With r2SCAN+rVV10, we obtain for Al–Hf–Y–O glass (25.2 at.% Al, 9.2 at.% Hf, 3.8 at.% Y and 61.8 at.% O) (remark: a learned potential made the glass) a harmonic specific heat at 500 K of 0.585 J/g·K and a harmonic specific heat at 600 K of 0.612 J/g·K. Calculations on GeTeSe glass (atomic ratio Ge:Te:Se = 23:66:11) with r2SCAN+rVV10 (remark: a learned potential made the glass; this method failed its lab check; its conductivities tend to be low) yield a diffuson thermal conductivity (Allen-Feldman) at 300 K of 0.126 W m-1 K-1 and a thermal diffusivity α at 300 K of 0.109 mm²/s. With r²SCAN, we obtain for CoSiB glass (atomic ratio Co:Si:B = 70:18:12) (remark: a learned potential made the glass) a gravimetric density of 7.700 g/cm^3, a mean coordination number (MCN) of 12.11, an average bond length of 2.440 Å and an energy of formation from the elements of -0.088 eV per atom. Calculations on Ta–Al–Ba–O glass (20.2 at.% Ta, 8.8 at.% Al, 3.6 at.% Ba and 67.4 at.% O) with r2SCAN+rVV10 (remark: a learned potential made the glass) yield an ion-clamped dielectric constant of 3.68 and an ε(0) of 15.0. Calculations on In–Ga–Zn–O glass (17.8 at.% In, 16.6 at.% Ga, 7 at.% Zn and 58.6 at.% O) with r2SCAN+rVV10 (remark: a learned potential made the glass) yield a harmonic specific heat at 500 K of 0.489 J/g·K and a harmonic specific heat at 600 K of 0.504 J/g·K. With r2SCAN+rVV10, we obtain for Hf–Si–La–O glass (17 at.% Hf, 9 at.% Si, 8.7 at.% La and 65.2 at.% O) (remark: a learned potential made the glass) a gravimetric density of 6.835 g/cm^3, a Young modulus of 104.045 GPa, an average coordination number of the cations of 5.904, an average bond length of 2.141 Å and an energy of formation from the elements of -3.558 eV per atom. Calculations on Si–Al–P–O glass (18.5 at.% Si, 10.6 at.% Al, 5.1 at.% P and 65.8 at.% O) with r2SCAN+rVV10 (remark: a learned potential made the glass; this method failed its lab check; its conductivities tend to be low) yield a diffuson thermal conductivity (Allen-Feldman) at 300 K of 0.905 W m-1 K-1 and a thermal diffusivity α at 300 K of 0.518 mm²/s. With r2SCAN+rVV10, we obtain for SiCN:H glass (64 at.% Si, 20 at.% C, 8 at.% N and 8 at.% H, mass density 2.580 g cm⁻³) (remark: a learned potential made the glass; this method failed its lab check; its conductivities tend to be low) a κ<sub>AF</sub>(100 K) of 0.406 W m-1 K-1, a κ<sub>AF</sub>(150 K) of 0.588 W m-1 K-1, a κ<sub>AF</sub>(200 K) of 0.705 W m-1 K-1, a κ<sub>AF</sub>(250 K) of 0.781 W m-1 K-1, a κ<sub>AF</sub>(400 K) of 0.892 W m-1 K-1 and a κ<sub>AF</sub>(500 K) of 0.925 W m-1 K-1. With r2SCAN+rVV10, we obtain for Si–Ca–O–N glass (32.1 at.% Si, 7.5 at.% Ca, 37.4 at.% O and 22.9 at.% N) (remark: a learned potential made the glass; the cells have voids) a mean Born charge of Ca of 2.41 e, a mean Born charge of N of -2.17 e, a mean Born charge of O of -1.85 e and a mean Born charge of Si of 3.14 e. With r²SCAN, we obtain for Si–Y–Ge–O glass (20.9 at.% Si, 12.4 at.% Y, 2.1 at.% Ge and 64.6 at.% O) (remark: a learned potential made the glass) an ε<sub>s</sub> of 8.560. Calculations on Si–Ca–Mg–O–N glass (26.5 at.% Si, 12.8 at.% Ca, 4.9 at.% Mg, 26.2 at.% O and 29.6 at.% N) with r2SCAN+rVV10 (remark: a learned potential made the glass) yield a gravimetric density of 2.905 g/cm^3, a Young modulus of 123.914 GPa, an average coordination number of the cations of 4.643, an average bond length of 2.024 Å and an energy of formation from the elements of -2.107 eV per atom. Calculations on interstitial Mg in amorphous HfO2 (mean over sites) with HSE06 (remark: this method failed its lab check; a learned potential made the glass; the carrier often lies away from the defect) yield an ε(2+/+) − E<sub>v</sub> of 4.55 eV, an E<sub>c</sub> − ε(2+/+) of 1.07 eV, an ε(+/0) − E<sub>v</sub> of 4.58 eV, an E<sub>c</sub> − ε(+/0) of 1.03 eV, an ε(2+/0) − E<sub>v</sub> of 4.57 eV and an E<sub>c</sub> − ε(2+/0) of 1.05 eV.